First-principles data

monoclinic LaMg3Co intermetallic (space group P2_1/m, monoclinic) / r²SCAN / CIELAB lightness 83 / redness (a*) 0.00 / b* 1 / CIE 1976 a,b chroma 1
tetragonal Nb5GaAs2 (niobium gallium arsenide) (space group I4/mcm, tetragonal) / r²SCAN / CIELAB lightness 79 / redness (a*) 0.00 / b* 3 / CIE 1976 a,b chroma 3
SnVS2 (space group R-3m) / r²SCAN / CIELAB lightness 71 / redness (a*) 2 / b* 5 / CIE 1976 a,b chroma 5
tetragonal Rb2Mg5Tl3 intermetallic (space group I4/mmm, tetragonal) / r²SCAN / CIELAB lightness 82 / redness (a*) 1 / b* -1 / CIE 1976 a,b chroma 2
tetragonal Sc10Sn4N3 (scandium tin nitride) (space group I4/mmm, tetragonal) / r²SCAN / CIELAB lightness 70 / redness (a*) 0.00 / b* 3 / CIE 1976 a,b chroma 3
Ir3PdSi4 (space group Pm) / r²SCAN / CIELAB lightness 71 / redness (a*) 0.00 / b* -1 / CIE 1976 a,b chroma 1
hexagonal CaPt4Al6 intermetallic (space group P-6m2, hexagonal) / r²SCAN / CIELAB lightness 80 / redness (a*) 6 / b* 4 / CIE 1976 a,b chroma 7
tetragonal V5Ru4Ir intermetallic (space group P4/mmm, tetragonal) / r²SCAN / CIELAB lightness 82 / redness (a*) 1 / b* -1 / CIE 1976 a,b chroma 1
tetragonal TiNi6Ga intermetallic (space group P4/mmm, tetragonal) / r²SCAN / CIELAB lightness 85 / redness (a*) 3 / b* 3 / CIE 1976 a,b chroma 5
tetragonal LiZrP (lithium zirconium phosphide) (space group I4/mmm, tetragonal) / r²SCAN / CIELAB lightness 73 / redness (a*) 0.00 / b* 7 / CIE 1976 a,b chroma 7
Ba2Au4Zn3Al (space group P-4m2) / r²SCAN / CIELAB lightness 83 / redness (a*) 1 / b* -2 / CIE 1976 a,b chroma 3
orthorhombic Ca2Ga3Ge (calcium gallium germanide) (space group Pmm2, orthorhombic) / r²SCAN / CIELAB lightness 76 / redness (a*) -9 / b* 2 / CIE 1976 a,b chroma 9